r2SCAN+rVV10 gives Sc-doped antipolar orthorhombic Pbca ZrO2 with 6.25% Sc on the cation sites and 1.56% charge-compensating O vacancies on the O sites (Zr30Sc2O63 SQS supercell, one configuration, matched to the polar phase's (111) plane at +3% biaxial strain, own lowest-energy orientation) (remark: not checked against measurements; the polar phase is strongly distorted) an energy relative to the polar o-phase (Pca2_1) film of 6.7 meV per formula unit.

PBEsol + Landauer transport gives the Σ35 (513)[11-2] symmetric tilt grain boundary in fcc Cu (remark: the same calculation in r2SCAN missed its lab check) a resistance–area product (RA) of 0.104 fΩ m², an average probability of electron reflection of 10.8 % and a Landauer conductance per unit area of 1.032 ×10¹⁵ S/m².

ωB97X-D3(BJ) predicts that gaseous NbH5⁺ (doublet, rearranged, cation of: niobium pentahydride) has a shortest d(Nb–H) of 1.719 Å.

HISS predicts that oxygen vacancy near the a-HfO2/a-Al2O3 interface (layer: amorphous Al2O3, distance from interface 2: 3.1 Å, bonded atoms: 3 Al, Fermi level: VBM of a-HfO2, reference: O2 molecules) (remark: one site in one model; the defect moves or rebonds away from this site; not converged with the cell's size; a lower structure may be missing; not checked against measurements) has an E^f (q = +2) of -2.50 eV.

harmonic transition-state theory on RPBE//rev-vdW-DF2 gives the reaction CCHC* → CHC* + C* on Rh(111) a decadic logarithm of the forward rate coefficient in s⁻¹ at 200 °C of 1.6, a decadic logarithm of the forward rate coefficient in s⁻¹ at 300 °C of 3.7, a decadic logarithm of the forward rate coefficient in s⁻¹ at 400 °C of 5.2 and a log10 of the reverse rate constant in s⁻¹ at 300 °C, per site at unit coverages of 3.4.

HSE06-D3(BJ)//r2SCAN+rVV10 with a CCSD(T) cluster correction gives the etch step (*O)3SiF + HF(g) → (*O)2SiF2 + *OH (HF breaking the Si-O back bond) on a-SiO2 (1.4 free OH nm⁻²) (Si center, neighbors before reaction F (1.58 Å), O (1.62 Å), O (1.64 Å) and O (1.66 Å), scission of the 1.66 Å bond, 1.45 nm² cell) (remark: not checked against measurements; one patch of a glass that a learned potential made; one site of one small amorphous model; the surface is metastable, as it has a lower form) a reactant adsorption energy (negative if bound) of -0.40 eV and a product energy minus the sum of the isolated reactant energies of -1.87 eV.

r2SCAN molecular dynamics predicts that the nitrogen recoil atom in Si3N4 (single run in a 182-atom β-Si3N4 supercell at 0 K, primary knock-on atom on a threefold axis with 3 Si nearest neighbours, launched with 17.2 eV roughly 3° off [0001], 87° from head-on with one of them, on a line missing the N atom 2.9 Å ahead by 0.1 Å) has a PKA displacement at t = 2.94 fs of 0.45 Å, a PKA displacement at t = 3.7 fs of 0.56 Å, a PKA displacement at t = 5.27 fs of 0.78 Å, a PKA displacement at t = 7.85 fs of 1.11 Å, a PKA displacement at t = 11.98 fs of 1.55 Å and a PKA displacement at t = 17.49 fs of 1.96 Å.

transition-state theory on HSE06-D3(BJ)//r2SCAN+rVV10 predicts that bis(cyclopentadienyl)dimethylhafnium adsorbed on a full inhibitor layer of (dimethylamino)trimethylsilane (bound by SiMe3(NMe2) + H* → SiC3H9* + C2H7N; 2.5 per nm²), less one molecule per cell, on amorphous HfO2 with 6.7 OH per nm² (1.19 nm² cell) (remark: not checked against measurements; one patch of a glass that a learned potential made; with estimated vibrations) has an Arrhenius E_a for molecular desorption at 250 °C of 1.17 eV, a log10 k_des (k_des in s⁻¹) for desorption of the intact molecule at 150 °C of 3.9, a log10 k_des (k_des in s⁻¹) for desorption of the intact molecule at 250 °C of 6.6 and a log10 k_des (k_des in s⁻¹) for desorption of the intact molecule at 350 °C of 8.3.

LAK + defect scattering theory gives tantalum-site germanium (Ge_{Ta}) in TaSi2 (space group P6222, #180) (remark: not checked against measurements) a Δρ_0,avg/c in the dilute limit of 64.0 μΩ cm per at.%.

r2SCAN ΔSCF on r2SCAN+rVV10 geometries gives a surface Al atom (bonded to 3 N, and to C of the adsorbate; 0.2 Å above the adsorbate-free surface's top heavy atom) beside reacted SiMe3(NMe2) (split into C4H12NSi (on Al and N) and CH3 (on Al)) on bare AlN (10-10) substrate (coverage 1.08 × 10¹⁴ cm⁻²) (remark: its lab check passed, but had no case like this; other products may be lower) an Al 2p3/2 BE shift from the substrate signal of 0.44 eV, an Al 2p3/2 initial-state shift vs. the substrate line of 0.30 eV and a core-hole screening contribution to the Al 2p3/2 BE shift relative to the substrate signal of 0.14 eV.

rev-vdW-DF2 predicts that breakdown of CCC already adsorbed on iridium (211) into C2* and adsorbed C (remark: not checked against measurements) has a surface reaction energy ΔE, each adsorbate in its own cell of -0.75 eV.

r2SCAN+rVV10 on rev-vdW-DF2 geometries gives an ordered monolayer of the sulfonic acid C8H18O3S (R-SO3H → RSO3* + ½ H2, R = octyl) on adsorbate-free Co(0001) surface (areal density 3.81 nm⁻², 1-molecule supercell) (remark: not checked against measurements) an energy of reaction per attached molecule starting from the unfunctionalised substrate and the gas (negative if downhill) of -1.98 eV and a work function Φ of the uncoated substrate of 5.11 eV.